DFT results

Q: What does r²SCAN give for Cu3 Mg1 Pd2 in P4/mmm?
A: The volume is 13.7 Å³/atom.

Q: What does OFR2 give for Ag2 Al2 S1 Se3 in C2 (+3.6% uniaxial deformation along [100])?
A: The calculated band gap is 1.49 eV.

Q: What does CHGNet 0.3.0 (machine-learned potential) give for Ba1 Cu3 O4 in Cmmm (+3% uniaxial deformation along [001])?
A: The energy relative to the unstrained cell is 1.575 meV/atom and the uniaxial stress, positive in tension is 1.073 GPa.

Q: What does r²SCAN give for Ru3TiAl2 in P-3m1?
A: The density of states within about 0.4 eV of the Fermi level is 0.596 states/eV per atom, the shear modulus (Hill average) is 116.3 GPa, the Young's modulus (Hill average) is 297.9 GPa, the highest zone-centre vibration of the computed cell is 347.7 cm⁻¹, the energy of mixing from RuAl and RuTi in the Pm-3m structure is -51.44 meV/atom and the Poisson's ratio (Hill average) is 0.281.

Task: estimate the r²SCAN result for ordered MgTe0.25Se0.75 in Pm-3m.
Answer: volume 22.0 Å³/atom

Q: What does LDA give for C1 Fe1 Y1 in P4/nmm?
A: The density of states within about 0.4 eV of the Fermi level is 0.819 states/eV per atom.

Task: estimate the HSE06 result for Cd1 Pb3 S1 Se3 in Cm.
Answer: density 7.688 g/cm³, mean distance to the nearest neighbour 2.896 Å, lattice constant a 14.05 Å, lattice constant b 4.225 Å, lattice constant c 7.407 Å and β of the conventional cell 99.78 °

Task: estimate the PET-OMAD-S+D3(BJ) (machine-learned potential) result for α-Bi2Se3 (-1.5% uniaxial deformation along [0001]).
Answer: lowest optical phonon at the zone centre (negative if imaginary) 49.51 cm⁻¹

Task: estimate the r²SCAN result for Au1 Ga2 Ti1 in P4/mmm (using the TiAuAl2 cell parameters).
Answer: mean distance to the nearest neighbour 2.787 Å and mean distance from the Ga site to its 12 nearest neighbours 2.813 Å

Task: estimate the PBEsol result for TiPt2O6 in P-31m.
Answer: shear modulus (Hill average) 108.5 GPa, Young's modulus (Hill average) 281.3 GPa, elastic constant C11 435.1 GPa, elastic constant C12 195.4 GPa and elastic constant C13 183.1 GPa

Task: estimate the r²SCAN result for MgZn4Se4Te in Imm2.
Answer: volume 24.6 Å³/atom

Task: estimate the MACE-MPA-0+D3(BJ) (machine-learned potential) result for S6 Sn1 Ti1 Zr1 in Cm (-0.8% (001) biaxial strain).
Answer: energy relative to the unstrained cell 0.930 meV/atom and mean in-plane stress, positive in tension -0.913 GPa

Q: What does PBEsol give for Fe1 Hg1 Pt2 in P4/mmm (remark: without LO-TO splitting)?
A: The top optical phonon is 260 cm-1.

Q: What does r2SCAN+D3(BJ) give for In2 Pt3 S2 in R-3m (using the Rh3In2S2 cell parameters)?
A: The calculated band gap is 0.00 eV.

Q: What does r2SCAN+D3(BJ) give for Se3 Ti1 in P21/m (shear strain of +2.4% between the [010] and [100] directions)?
A: The lowest optical phonon at the zone centre (negative if imaginary) is 47.28 cm⁻¹.

Task: estimate the rVV10 result for Mo1 S4 Se2 V2 in P-3m1.
Answer: energy of formation -0.78 eV/atom

Q: What does PBEsol give for Ca1 O4 Se1 in I41/amd?
A: The mean electron mass is 0.53 m_e.

Q: What does MACE-MPA-0 (machine-learned potential) give for Au1 Ga1 La1 Zn2 in I4mm?
A: The lowest optical phonon at the zone centre (negative if imaginary) is 48.89 cm⁻¹.

Q: What does r²SCAN give for Be1 S3 Te2 Zn4 in R3m (ε_biax = +2% in the (10-10) plane, all other strains zero) (remark: without LO-TO splitting)?
A: The top optical phonon is 489 cm-1.

Q: What does PBEsol give for Ga2 In2 P3 Sb1 in Cmm2?
A: The bulk modulus is 65 GPa.

Task: estimate the SevenNet-l3i5 (machine-learned potential) result for Ba1 Ga1 Sc1 in P4/nmm (remark: doubtful: it relaxed to a cell whose proportions differ from the given one's by over 8%).
Answer: lowest optical phonon at the zone centre (negative if imaginary) 56.23 cm⁻¹

Task: estimate the rVV10 result for Al1 C1 Cl4 Cu1 O1 in P-1 (-1% uniaxial deformation along [100]).
Answer: lowest optical phonon at the zone centre (negative if imaginary) 32.66 cm⁻¹

Q: What does MEAM (force field) give for Cu2 Pt3 in R-3m?
A: The volume is 14.1 Å³/atom.

Task: estimate the HSE06 result for B1 Cu2 Ga1 S4 in I-42m.
Answer: calculated smallest direct gap 1.894 eV